Calculated properties

r²SCAN run on LuCoIrGe2 in No. 119 finished: density of states within about 0.2 eV of the Fermi energy = 0.357 states/eV per atom
PBEsol run on Pb2AlTaO6 in No. 225, at a pressure of 4.5 GPa finished: softest optical mode frequency at q = 0 (negative if unstable) = 15.75 cm-1
PET-OMat-S (machine-learned potential) run on wolframite-type scandium tantalate, uniaxial strain ∥ [010]: -3%, transverse dimensions constant finished: E_strain = 8.785 meV atom⁻¹, uniaxial tensile stress (negative in compression) = -7.992 GPa
HSE06 run on ScLiZnAl in No. 216 finished: enthalpy of formation = -0.30 eV atom⁻¹